DFT results

crystal; case; theory; remark; result
bare Cu(111); "HfCl4 adsorbed on a full inhibitor layer of HCOOH (bound by HCOOH → CHO2* + ½ H2; 6.7 per nm²), 1.48 nm² cell"; transition-state theory on optB88-vdW//r2SCAN+rVV10; "not checked against measurements; the inhibitors move aside, over an unknown barrier; with estimated vibrations"; "Arrhenius activation energy Ea,des for desorption of the intact molecule, T = 250 °C 1.63 eV; log10[k_des,mol (s⁻¹)] at 150 °C -2.6; log10[k_des,mol (s⁻¹)] at 250 °C 1.1; log10[k_des,mol (s⁻¹)] at 350 °C 3.6"
clean (110) surface of tungsten; "bis(ethylbenzene)molybdenum adsorbed on a full inhibitor layer of trimethoxy(propyl)silane (bound by Si(nPr)(OMe)3 → SiC5H13O2* + CH2O* + ½ H2; 2.0 per nm²), 1.48 nm² cell"; transition-state theory on r2SCAN+rVV10; "not checked against measurements; the reference layer relaxed to a lower form; with estimated vibrations"; "Arrhenius activation energy Ea,des for desorption of the intact molecule, T = 250 °C 0.76 eV; lg(A/s⁻¹) for desorption of the undissociated molecule, T = 250 °C 18.4; log10[k_des,mol (s⁻¹)] at 150 °C 9.4; log10[k_des,mol (s⁻¹)] at 250 °C 11.1; log10[k_des,mol (s⁻¹)] at 350 °C 12.3"
a-Si₃N₄ with 4.3 NH₂/nm² and 4.3 NH/nm²; butylamine adsorbed, 1.16 nm² cell; transition-state theory on optB88-vdW//r2SCAN+rVV10; "not checked against measurements; one patch of a glass that a learned potential made; the slab has a lower form"; "Arrhenius activation energy Ea,des for desorption of the intact molecule, T = 250 °C 0.81 eV; log10[k_des,mol (s⁻¹)] at 150 °C 8.8; log10[k_des,mol (s⁻¹)] at 250 °C 10.6; log10[k_des,mol (s⁻¹)] at 350 °C 11.9; log10[k_des,mol (s⁻¹)] at 450 °C 12.7"
bare Ru(0001); "tetrakis(tert-butoxo)hafnium adsorbed on a full inhibitor layer of trimethoxy(propyl)silane (bound by Si(nPr)(OMe)3 → SiC6H15O3* + ½ H2; 1.9 per nm²), less one molecule per cell,, 1.57 nm² cell"; transition-state theory on r2SCAN+rVV10; "not checked against measurements; with estimated vibrations"; "Arrhenius activation energy Ea,des for desorption of the intact molecule, T = 250 °C 1.15 eV; lg(A/s⁻¹) for desorption of the undissociated molecule, T = 250 °C 20.8; log10[k_des,mol (s⁻¹)] at 150 °C 7.1; log10[k_des,mol (s⁻¹)] at 250 °C 9.8; log10[k_des,mol (s⁻¹)] at 350 °C 11.5"